Formula; Space group; System; Theory; Result
orthorhombic ZnLi2SiS4; Pmn2_1, No. 31; -; GGA-PBEsol; "lowest q = 0 optical phonon frequency ν_opt (minus sign if imaginary) 72.10 cm-1; orientationally averaged electronic relative permittivity ε_r,∞ 4.780; direction-averaged n(0) 2.186"
trigonal Ti2ZrS4Se2; P3m1, No. 156; +0.5% (0001) biaxial strain; r2SCAN+D3(BJ); lowest q = 0 optical phonon frequency ν_opt (minus sign if imaginary) 25.84 cm-1
orthorhombic GaAl5As6; C222, No. 21; -; GGA-PBEsol; "lowest q = 0 optical phonon frequency ν_opt (minus sign if imaginary) 79.27 cm-1; lattice thermal conductivity at room temperature, averaged over x, y and z 38.97 W/(m·K); direction-averaged lattice contribution to the thermal conductivity at room temperature with every element isotopically pure 39.23 W/(m·K)"
orthorhombic H5NBr2; Imm2, No. 44; 6 GPa; PET-OMAD-S+D3(BJ) (machine-learned potential); lowest q = 0 optical phonon frequency ν_opt (minus sign if imaginary) 83.46 cm-1
rhombohedral Cu3TaS3Te; R3m, No. 160; shear strain of +3.38% between the [0001] and [1-100] directions; r2SCAN meta-GGA; lowest q = 0 optical phonon frequency ν_opt (minus sign if imaginary) 78.77 cm-1
V2B3; Cmcm; -1% biaxial strain in the (001) plane; MACE-MPA-0 (machine-learned potential); lowest q = 0 optical phonon frequency ν_opt (minus sign if imaginary) 178.3 cm-1
hexagonal InGa2P3; P6_3mc, No. 186; -; r2SCAN meta-GGA; "lowest q = 0 optical phonon frequency ν_opt (minus sign if imaginary) 41.28 cm-1; lattice thermal conductivity at room temperature, averaged over x, y and z 44.18 W/(m·K); phonon thermal conductivity perpendicular to the c-axis at room temperature 48.68 W/(m·K); direction-averaged lattice contribution to the thermal conductivity at room temperature with every element isotopically pure 45.91 W/(m·K)"
orthorhombic Mo3Ag; Immm, No. 71; -; MACE-MPA-0 (machine-learned potential); lowest q = 0 optical phonon frequency ν_opt (minus sign if imaginary) 86.59 cm-1